Computed values

MnRuPt2Ni2 [P2/m] / DFT-r2SCAN / density of electronic states g(E) within roughly 0.4 eV on either side of the Fermi level: 1.113 states/eV per atom / maximum local spin moment: 3.549 μB
VMnCo4Ga2 [R-3m], R-3m order with 100% unlike pairs / DFT-PBEsol / density of electronic states g(E) within roughly 0.4 eV on either side of the Fermi level: 0.575 states/eV per atom / spin polarization near EF: 56.59 % / maximum local spin moment: 2.944 μB